First-principles data

At the ωB97X-D3(BJ) level, the gas-phase protolysis TaCp(CO)4 + HI → TaI(CO)4 + CpH shows a Ta-C distance (reacting bond in the first reactant) of 2.39 Å, a Ta-C Mayer bond order (reacting bond in the first reactant) of 1.89, a Hirshfeld charge on the Ta in the first reactant of 0.17 e, a H-I distance (reacting bond in the second reactant) of 1.61 Å and a H-I Mayer bond order (reacting bond in the second reactant) of 0.99.
According to ωB97X-D3(BJ), TaCl$_5$ + In(CH$_3$)$_3$ → Ta(CH$_3$)Cl$_4$ + In(CH$_3$)$_2$Cl (gas-phase ligand exchange) has a Ta-C distance (new bond in the first product) of 2.13 Å, a Ta-C Mayer bond order (new bond in the first product) of 1.11, a Hirshfeld charge on the Ta in the first product of 0.63 e, a In-Cl distance (new bond in the second product) of 2.36 Å, a In-Cl Mayer bond order (new bond in the second product) of 0.92 and a Hirshfeld charge on the In in the second product of 0.62 e.